DFT results

## HfO2 [Pca21], Ti on Hf's site next to interstitial H, charge -2, spin 1/2, about C1 symmetry
DD-PBE0 on HSE06 geometries results
remark: the electron may be partly the host's own
summed spin population Σρ(H): 0.01 electrons
summed spin population Σρ(Hf): 0.02 electrons
summed spin population Σρ(O): 0.06 electrons
summed spin population Σρ(Ti): 0.92 electrons

## α-cristobalite SiO₂(101) with a single-silanol density of 4.9 nm⁻², band of the antisymmetric deformation of CH3 bonded to O (2 modes per cell) at the reacting site after the step O-H* + SiMe3(OMe) → O-SiMe2(OMe)* + CH4, lateral cell size 1.6 nm²
PBEsol results
remark: not checked against measurements; the product may have lower forms
I_IR per cell (E ⊥ surface): 1.2 km/mol